Calculated properties

## Ga₆Te₃SeS₂, neutral sulfur vacancy (VS) in a sheet, 36-atom cell
HSE results
remark: doubtful
electron affinity (EA): 4.57 eV

## WMoS4, In substituting for Mo in a sheet, under +1% of biaxial strain in its plane, 25% In
GGA-PBE results
highest spin magnetic moment among all atomic sites: 0.195 μB

## Ga₆ZnAgHf₄ (C2/m)
PET-OMAD-S (machine-learned potential) results
G_Hill: 71.04 GPa
Young's modulus (Voigt–Reuss–Hill average): 177.9 GPa
largest normal-mode wavenumber at the simulation cell's Brillouin-zone center: 304.8 cm-1

## Mo, (110) surface slab, about 9 Å thick
GGA-PBEsol results
DOS within ~0.2 eV of E_F: 0.962 states/eV per atom